{"formula": "amorphous InGaZnO4", "case": "O atom (of a hydroxyl; neighbours Zn at 1.93 Å (which has 4 O), In at 2.08 Å (6 O); H at 0.986 Å; 0.99 Å from the defect) at interstitial H (charge +1; as a hydroxyl; nearest metals Zn at 2.5 Å, In at 2.6 Å, Ga at 3.0 Å, In at 3.0 Å and In at 3.2 Å), broadened by 1 eV, energy scale aligned to the experimental peak of ZnO", "xc": "r²SCAN with half a core hole", "remark": "such values missed their lab check; a learned potential made the glass; includes a lasting rearrangement of the glass", "O K-edge absorption threshold (taken at a cross-section of 0.25 Mb) [eV]": 533.25, "spectral centroid E_c of the oxygen K-edge absorption in the range 528 to 548 eV [eV]": 540.19, "O K-edge XAS peak position (only peak) [eV]": 540.0}